First-principles data

tetragonal Cu3Fe (P4/mmm, No. 123) by PBEsol -> ΔHf 0.20 eV atom⁻¹